Computed values

DFT-LDA predicts that orthorhombic CrIr₅ [Amm2] has a density of states within about 0.4 eV of the Fermi level of 0.931 states/eV per atom.
HSE06 hybrid DFT gives the (110) surface of HgZnSSe [P2221] (8.1 Å film) a calculated smallest direct gap of 2.187 eV.
PET-OMAD-S (machine-learned potential) gives an Ag atom occupying an Au lattice site in tetragonal Pt₆AuGa [P4/mmm] (1 in every 4 substituted) a substitution energy of -0.04 eV.
rev-vdW-DF2 predicts that the (101̄0) facet of trigonal Pd₇Cu₄Ga [P3̄m1] (3.7-Å-thick slab) has a density of states within about 0.2 eV of the Fermi level of 0.635 states/eV per atom.
HSE06 hybrid DFT predicts that the (110) facet of tetragonal MgTiTa [P4/nmm] (6.9-Å-thick slab) has a calculated band gap of 0.00 eV.
DFT (PBEsol) gives a neutral Sn-on-Ru antisite (next to 6 Sn and 3 U) in URuSn [P31m] (27-atom cell, from the pure elements) a formation energy of 2.43 eV.
BEEF-vdW gives Ta substituting for Hf (site 3 of 4) in Hf4SSe3Te4 [Pm] (1 in 8) a calculated gap between filled and empty levels of 0.000 eV.
r2SCAN+SOC gives the (001) surface of PtCuZn3 [C2/c] (8.7 Å film) (remark: doubtful) a density of states within about 0.2 eV of the Fermi level of 0.345 states/eV per atom.
SOGGA11 predicts that a S atom occupying a Se lattice site (site 8 of 8) in monoclinic In₅Ga₃Se₈ [Pm] (1 in every 16 substituted) (remark: doubtful: it includes the strain energy of another functional's geometry) has a substitution energy of -0.08 eV.
r2SCAN meta-GGA predicts that an Al atom occupying a Pt lattice site in tetragonal Ba₄PtPd₂ [I4̄2d] (1 in every 4 substituted) has a substitution energy of 2.10 eV.
PBEsol+D3(BJ) gives the (11-20) surface of MgAs2O6 [P-31m] (9.6 Å film) an electron affinity of 5.32 eV.
r2SCAN meta-GGA gives Pb substituting for Ge (4-fold site) in Sr2Au4Ge3As [C222] (1 in 9) a density of states within about 0.4 eV of the Fermi level of 0.360 states/eV per atom.
revTPSS predicts that tetragonal ditantalum boride (Ta₂B) [I4/mcm] has a density of states within about 0.4 eV of the Fermi level of 0.435 states/eV per atom.
sX-LDA predicts that the (100) facet of tetragonal AgTlI₂ [I4/mcm] (12.3-Å-thick slab) has an electron affinity of 4.67 eV.
r2SCAN+rVV10 gives Sb substituting for Te (site 2 of 7) in W4STe7 [Cm] (1 in 14) a lattice constant a of 28.60 Å, a lattice constant b of 3.500 Å, a lattice constant c of 6.053 Å, a mean distance from the doped site to its 3 nearest neighbours of 2.771 Å and a change in volume per atom of -0.518 %.
rVV10 predicts that a neutral Te-on-Br antisite defect in rhombohedral Sr₂TeBr₂ [R3̄m] (35-atom simulation cell, with respect to the elemental phases) has a formation energy of 3.12 eV.
r2SCAN meta-GGA gives the (110) surface of Y2RuNi [Fm-3m] (4.7 Å film) a work function of 3.12 eV.
DFT (PBEsol) predicts that a neutral Ni-on-Cu antisite in CoNiCuSi [F-43m] (32-atom cell) (remark: doubtful) has a net spin moment of the cell of 0.000 μB.
r2SCAN meta-GGA gives P substituting for N in Sn2CN2O [Pccn] (1 in 16) a calculated widest gap near the Fermi level of 1.341 eV and a calculated gap between filled and empty levels of 1.341 eV.
r2SCAN+rVV10 gives Sb substituting for Se in Mg2ZnSSe2 [Cmc21] (1 in 16) a calculated widest gap near the Fermi level of 1.571 eV and a calculated gap between filled and empty levels of 0.715 eV.
HSE06 hybrid DFT predicts that the (112̄0) facet of rhombohedral strontium hexafluorogermanate (SrGeF₆) [R3̄m] (3.6-Å-thick slab) has a surface energy of 0.21 J/m2.
DFT-LDA predicts that a Br atom occupying an O lattice site in antiperovskite Ca₃SnO (1 in every 8 substituted) (remark: doubtful: it includes the strain energy of another functional's geometry) has a substitution energy of 5.43 eV.
BEEF-vdW predicts that the (110) facet of orthorhombic zirconium monogermanide (ZrGe) [Pnma] (5.1-Å-thick slab) has a work function of 4.20 eV.
DFT (PBEsol) predicts that a neutral As vacancy in Rb2KAs [P63/mmc] (32-atom cell, from the pure elements) has a formation energy of 2.20 eV.
HSE06+D3(BJ) predicts that a Te atom occupying a Se lattice site (site 4 of 7) in monoclinic TaW₃SSe₇ [Cm] (14.3% Te-doped) has a density of states within about 0.4 eV of the Fermi level of 0.202 states/eV per atom.
MACE-MPA-0 (machine-learned potential) predicts that the neutral Pd vacancy (6-fold site) in tetragonal Pd₅Se₈ [I4̄m2] (Pd-rich case, periodic cell with 26 atoms) has a formation energy of 2.07 eV.
MACE-MPA-0 (machine-learned potential) predicts that the (100) surface of Ba2Sr4Bi3O2 [I4/mmm] (7.6 Å film) has a surface energy of 0.54 J/m2.
HSE06 hybrid DFT predicts that the (100) surface of BaVNiP2 [I-4m2] (3.9 Å film) has a net magnetic moment of 0.20 μB/atom.
HSE06 hybrid DFT gives the (100) facet of tetragonal ThPt₂B₂C [I4/mmm] (7.6-Å-thick slab) a work function of 4.47 eV.
DFT (PBEsol) predicts that V3Se [Pm-3n] has a density of states within about 0.4 eV of the Fermi level of 0.611 states/eV per atom, a shear modulus (Hill average) of 115.5 GPa, a Young's modulus (Hill average) of 291.3 GPa, an elastic constant C11 of 370.8 GPa, an elastic constant C12 of 118.9 GPa and an elastic constant C44 of 109.1 GPa.
DFT (PBEsol) gives a Mo atom occupying a Ta lattice site in tetragonal TaNbW₆ [P4/mmm] (1 in every 4 substituted) a substitution energy of 0.24 eV.
HSE06 hybrid DFT predicts that the (110) facet of tetragonal Fe₅Pt₂PdNi₂ [P4/mmm] (7.4-Å-thick slab) has a density of states within about 0.2 eV of the Fermi level of 0.343 states/eV per atom, a spin polarisation near the Fermi level of -39.52 % and a largest spin moment on one atom of 3.555 μB.